First-principles data

Calculations on an ultrathin sheet of Bi5SbS2Te7 (Cm, No. 8) (2-layer) with rVV10 yield an E_vac − E_VBM of 5.36 eV.
Calculations on the (001) surface of BaMg2Au (Cmcm) (4.2 Å film) with DFT (r2SCAN) yield an E_vac − EF of 2.96 eV.
Calculations on Ba3Pd2Cu2 (C2/m) with PET-OMat-S (machine-learned potential) yield a shear modulus (VRH average) of 14.22 GPa, a VRH Young's modulus of 37.17 GPa, a Poisson's ratio νH in the Hill approximation of 0.307, a polycrystalline longitudinal sound velocity of 2.883 km/s, an aggregate shear-wave velocity VS of 1.521 km/s and a Debye temperature from elastic constants of 164.8 K.
Calculations on an ultrathin sheet of Al2Te5 (C2/m, No. 12) (number of layers: 1) with vdW-DF3-opt1 yield a CBM depth below vacuum of 3.76 eV.
Calculations on neutral v(Si) (site 6 of 8) in Pt5Ni3Si8 (Pm, No. 6) (32-atom simulation cell) with DFT (r2SCAN) yield a DOS near EF (about ±0.4 eV) of 0.248 states/eV per atom.
With hybrid DFT (HSE06), we obtain for Al(Mg) in MgRh4Zn2In (P4/mmm, No. 123) (site fraction 1/4) a DOS near EF (about ±0.4 eV) of 0.307 states/eV per atom.
With DFT-LDA, we obtain for the (010) surface of PtAu4Ag (Cmc21, No. 36) (slab thickness = 14.8 Å) an E_vac − EF of 5.45 eV.
Calculations on the (010) surface of Ti2ZnGe3 (Amm2, No. 38) (slab thickness = 7.3 Å) with hybrid DFT (HSE06) yield a calculated band-gap energy of 0.00 eV.
With hybrid DFT (HSE06), we obtain for the (010) surface of CaYAgS3 (P21/m, No. 11) (slab thickness = 7.8 Å) a CBM depth below vacuum of 3.02 eV.
With HLE17, we obtain for Hf2TiO6 (P42/mnm, No. 136) a calculated direct gap Eg,dir of 2.624 eV.
Calculations on NbNi (P4/mmm, No. 123) with DFT (PBEsol) yield a DOS near EF (about ±0.2 eV) of 0.904 states/eV per atom and an average band velocity magnitude at EF of 4.505 10⁵ m/s.
Calculations on the (100) surface of Pb7S2Se2Te3 (P-1) (8.9 Å film) with HISS+SOC yield a calculated band-gap energy of 0.60 eV.